silanol-terminated SiO<sub>2</sub> (α-cristobalite, (101) face) with 4.9 single ≡Si–OH sites per nm², O atom (in C4H12NO3Si; bonded to 2 O) of the adsorbed product of the step O-SiH2(NEt2)* + O3 → O-SiH(NEt2)(OOOH)* (earlier: SiH2(NEt2)2 binds at O-H and loses NEt2 as HNEt2), 0.61 nm⁻² coverage
functional: HSE06 ΔSCF on r²SCAN+rVV10 geometries
remark: its lab check passed, but had no case like this; the product may have lower forms; less sure, as electrons probably drifted into a level that the hole pulls down
binding energy E<sub>b</sub> of the oxygen 1s level with respect to the vacuum level of the surface without adsorbates (calibrated to one measured line): 541.25 eV
O 1s CLS relative to the substrate component: 3.30 eV

bare m-ZrO<sub>2</sub>(-111) surface, O atom (bonded to C; 2.9 Å above the adsorbate-free surface's top heavy atom; one of 2 alike) of intact adsorbed W(CO)6, 0.75 nm⁻² coverage
functional: HSE06 ΔSCF on r²SCAN+rVV10 geometries
remark: its lab check passed, but had no case like this
binding energy E<sub>b</sub> of the oxygen 1s level with respect to the vacuum level of the surface without adsorbates (calibrated to one measured line): 538.18 eV
O 1s CLS relative to the substrate component: 3.00 eV

hydroxyl-covered anatase TiO<sub>2</sub>(001) with a terminal OH density of 4.7 × 10¹⁴ cm⁻², surface O atom (bonded to Ti, and to Si of the adsorbate; accepting an H bond from O; 0.1 Å above the adsorbate-free surface's top heavy atom) beside the adsorbed product of the step O-H* + SiH2(NEt2)2 → O-SiH2(NEt2)* + HNEt2, 0.78 nm⁻² coverage
functional: HSE06 ΔSCF on r²SCAN+rVV10 geometries
remark: its lab check passed, but had no case like this; the real surface's full reconstruction is left out; the product may have lower forms
binding energy E<sub>b</sub> of the oxygen 1s level with respect to the vacuum level of the surface without adsorbates (calibrated to one measured line): 536.29 eV
O 1s CLS relative to the substrate component: 0.53 eV

OH-terminated m-HfO<sub>2</sub>(001) (7.6 bridging OH nm⁻²), surface O atom (bonded to 2 Hf, and to Hf of the adsorbate; 0.2 Å below the adsorbate-free surface's top heavy atom) beside the adsorbed product of the step O-H* + O-Hf(C5H5)(NMe2)2* → (O)2Hf(C5H5)(NMe2)* + HNMe2 (earlier: HfCp(NMe2)3 binds at O-H and loses NMe2 as HNMe2), 0.95 nm⁻² coverage
functional: PBEsol ΔSCF on r²SCAN+rVV10 geometries
remark: its lab check passed, but had no case like this; the product may have lower forms
binding energy E<sub>b</sub> of the oxygen 1s level with respect to the vacuum level of the surface without adsorbates (calibrated to one measured line): 535.89 eV
O 1s CLS relative to the substrate component: 0.48 eV

bare Cu2O(111), O atom (bonded to H and C) of intact adsorbed HCOOH, coverage 0.81 per nm²
functional: HSE06 ΔSCF on r²SCAN+rVV10 geometries
remark: its lab check passed, but had no case like this; another termination may be more stable; the surface is metastable, as it has a lower form; partly dissociated, with a bond stretched by over 18%; includes a rearrangement of the slab; less sure, as electrons probably drifted into a level that the hole pulls down
binding energy E<sub>b</sub> of the oxygen 1s level with respect to the vacuum level of the surface without adsorbates (calibrated to one measured line): 537.94 eV
O 1s CLS relative to the substrate component: 2.27 eV

hydroxylated wurtzite ZnO(0001) (5.6 bridging OH/nm²), surface O atom (bonded to Zn, and to Ta of the adsorbate; accepting an H bond from O; 0.6 Å above the adsorbate-free surface's top heavy atom) beside reacted TaCl5 (split into Cl4Ta (on O and Zn) and Cl (on Zn)), 0.92 nm⁻² coverage
functional: HSE06 ΔSCF on r²SCAN+rVV10 geometries
remark: its lab check passed, but had no case like this; the slab has an unscreened polarization field; the slab's own field lowers the top's lines by roughly 0.2 eV against the substrate's; other products may be lower
binding energy E<sub>b</sub> of the oxygen 1s level with respect to the vacuum level of the surface without adsorbates (calibrated to one measured line): 533.62 eV
O 1s CLS relative to the substrate component: 0.50 eV

pristine MgO (100) facet, surface O atom (bonded to 4 Mg, and to Zr of the adsorbate; 0.4 Å above the adsorbate-free surface's top heavy atom) beside intact adsorbed Zr(NMe2)4, 0.71 nm⁻² coverage
functional: PBEsol ΔSCF on r²SCAN+rVV10 geometries
remark: its lab check passed, but had no case like this
binding energy E<sub>b</sub> of the oxygen 1s level with respect to the vacuum level of the surface without adsorbates (calibrated to one measured line): 534.12 eV
O 1s CLS relative to the substrate component: 0.08 eV

AlN(0001) with three OH and one H<sub>2</sub>O per four outermost Al atoms, one on each, surface O atom (bonded to 2 H and Al; donating an H bond to Cl, donating an H bond to O; level with the adsorbate-free surface's top heavy atom) beside intact adsorbed ZrCl4, 1.00 nm⁻² coverage
functional: r²SCAN ΔSCF on r²SCAN+rVV10 geometries
remark: its lab check passed, but had no case like this; the slab has an unscreened polarization field; the surface is metastable, as it has a lower form; partly dissociated, with a bond stretched by over 18%; the slab's own field lowers the top's lines by roughly 0.55 eV against the substrate's; a bond of the surface opens
binding energy E<sub>b</sub> of the oxygen 1s level with respect to the vacuum level of the surface without adsorbates (calibrated to one measured line): 538.10 eV

hydroxylated hexagonal La<sub>2</sub>O<sub>3</sub>(0001) with a surface OH concentration of 10.0 × 10¹⁴ cm⁻², surface O atom (bonded to H and 3 La; donating an H bond to O; 0.1 Å below the adsorbate-free surface's top heavy atom) beside the adsorbed product of the step O-H* + O-Hf(C5H5)(NMe2)2* → (O)2Hf(C5H5)(NMe2)* + HNMe2 (earlier: HfCp(NMe2)3 binds at O-H and loses NMe2 as HNMe2), 0.83 nm⁻² coverage
functional: PBEsol ΔSCF on r²SCAN+rVV10 geometries
remark: its lab check passed, but had no case like this; one of several forms of this termination; the surface is metastable, as it has a lower form; the product may have lower forms; a little less sure, as it converged slowly
binding energy E<sub>b</sub> of the oxygen 1s level with respect to the vacuum level of the surface without adsorbates (calibrated to one measured line): 533.99 eV

OH- and H-passivated Ge(100)-2×1 (one of each per dimer, OH lining one side of the row and H the other), surface O atom (bonded to Ge, and to Al of the adsorbate; 0.1 Å above the adsorbate-free surface's top heavy atom) beside the adsorbed product of the step O-H* + AlCl3 → O-AlCl2* + HCl, 0.78 nm⁻² coverage
functional: r²SCAN ΔSCF on r²SCAN+rVV10 geometries
remark: its lab check passed, but had no case like this; the product may have lower forms
binding energy E<sub>b</sub> of the oxygen 1s level with respect to the vacuum level of the surface without adsorbates (calibrated to one measured line): 534.65 eV

hydroxylated α-Al2O3(1-102), with 4.1 terminal OH and 4.1 bridging OH per nm², surface O atom (bonded to H and Al, and to Al of the adsorbate; accepting an H bond from O; level with the adsorbate-free surface's top heavy atom) beside reacted AlMe3 (split into C2H6Al (on Al and O) and CH3 (on Al)), coverage 0.82 per nm²
functional: r²SCAN ΔSCF on r²SCAN+rVV10 geometries
remark: its lab check passed, but had no case like this; other products may be lower
binding energy E<sub>b</sub> of the oxygen 1s level with respect to the vacuum level of the surface without adsorbates (calibrated to one measured line): 538.12 eV
O 1s CLS relative to the substrate component: 2.30 eV
initial-state contribution to the substrate-referenced oxygen 1s binding-energy shift: 1.47 eV
final-state (screening) contribution to the O 1s binding energy shift from the substrate line: 0.83 eV

(111) face of TiN with NH filling all positions of the missing next nitrogen layer, O atom (bonded to H and C; accepting an H bond from N, donating an H bond to O) of intact adsorbed hexafluoroacetylacetone (enol), 1.08 nm⁻² coverage
functional: PBEsol ΔSCF on r²SCAN+rVV10 geometries
remark: its lab check passed, but had no case like this; an idealized termination; a bond of the surface opens
O 1s binding energy (referenced to the Fermi level, calibrated to one measured line): 533.48 eV

clean (111) surface of nickel, O atom (in ClMoO2; bonded to Mo, and to Ni of the surface) of reacted MoO2Cl2 (split into ClMoO2 (on Ni) and Cl (on Ni)), 1.20 nm⁻² coverage
functional: PBEsol ΔSCF on r²SCAN+rVV10 geometries
remark: its lab check passed, but had no case like this; other products may be lower
O 1s binding energy (referenced to the Fermi level, calibrated to one measured line): 530.23 eV

clean (0001) surface of ruthenium, O atom (bonded to C and Ru; O-C 1.25 Å, O-Ru 2.11 Å) of intact adsorbed Ru(acac)3, 0.63 nm⁻² coverage
functional: PBEsol ΔSCF on r²SCAN+rVV10 geometries
remark: its lab check passed, but had no case like this; partly dissociated, with a bond stretched by over 18%
O 1s binding energy (referenced to the Fermi level, calibrated to one measured line): 531.06 eV

Ir(111)-(2×2) with 0.25 ML of O in fcc sites, surface O atom (bonded to Ir, and to Ti of the adsorbate; 0.7 Å above the adsorbate-free surface's top heavy atom) beside intact adsorbed TiF4, 0.98 nm⁻² coverage
functional: PBEsol ΔSCF on r²SCAN+rVV10 geometries
remark: its lab check passed, but had no case like this; partly dissociated, with a bond stretched by over 18%; a bond of the surface opens
O 1s binding energy (referenced to the Fermi level, calibrated to one measured line): 529.38 eV

(010)-oriented monoclinic HfO<sub>2</sub> between two (001)-oriented TiN electrodes, O atom (bonded to 4 Hf at 2.09 to 2.48 Å; 2.5 Å from the defect's centre; 4.2 Å into the monoclinic HfO2(010) from the electrode's outer plane) at an O vacancy (4.4 Å into the monoclinic HfO2(010) from the electrode's outer plane) in a stack
functional: r²SCAN ΔSCF
remark: atoms' shifts narrowly missed their lab check; one small model of the interface; the stack has a lower, rebuilt form; the oxide's binding energies are probably too high
O 1s BE (vs. E<sub>F</sub>, calibrated to one measured line): 531.63 eV